DFT results

With ωB97M(2)//PBE0-D3(BJ), we obtain for the gas-phase reaction CH3N(CH3)CH2C(CH3)O → CH3C(CH2)O + N(CH3)2 (remark: not checked against measurements) a reaction enthalpy at 298 K of 310.1 kJ/mol.